Crystal & Space group & Method & ΔE (vs. P3m1 phase) [meV/atom] \\
\hline
ordered ZnS0.5Se0.5 & P-4m2 & r²SCAN & -5.77 \\
ordered ZnSe0.5Te0.5 & P-4m2 & PBEsol+D3 & -9.16 \\